Simulation summary

Task: estimate the r2SCAN+rVV10//rev-vdW-DF2 result for SiH3CH3 adsorbed on the PF3-precovered (2.6 nm⁻²), Ni/Si-terminated NiSi(111) surface (1.16 nm² cell) (remark: the same calculation in rev-vdW-DF2 missed its lab check on clean surfaces).
Answer: adsorption energy E_ads (negative = bound) -0.44 eV and change in E_ads with respect to the pristine surface (positive = less strongly bound) -0.02 eV

Task: estimate the rev-vdW-DF2 result for Ru(Me-amd)2(CO)2 adsorbed on Ru(10-15) precovered with 5.9 Al per nm² (1.69 nm² cell, Me-amd: N,N'-dimethylacetamidinate) (remark: this method missed its lab check on clean surfaces).
Answer: adsorption energy E_ads (negative = bound) -4.16 eV

Task: estimate the rev-vdW-DF2 result for Cl-precovered Mo(110) (8.0 Cl per nm²) with adsorbed MoOCl3 (1.12 nm² cell) (remark: this method missed its lab check on clean surfaces; the layer rearranges into a higher form than its reference, and a lower one may exist).
Answer: adsorption energy E_ads (negative = bound) -1.01 eV

Q: What does r2SCAN+rVV10//rev-vdW-DF2 give for SiH3N(CH3)2* on Si-terminated CoSi2(111) precovered by PF3* at 1.8 nm⁻² (1.12 nm² cell) (remark: the same calculation in rev-vdW-DF2 missed its lab check on clean surfaces)?
A: The adsorption energy E_ads (negative = bound) is -0.92 eV and the change in E_ads with respect to the pristine surface (positive = less strongly bound) is 0.22 eV.